Computed values

- RhAg7 [Fm-3m], neutral Rh vacancy defect, 32-atom supercell: HSE06 electronic DOS in a window of about ±0.4 eV centered on the Fermi energy 0.300 states/eV per atom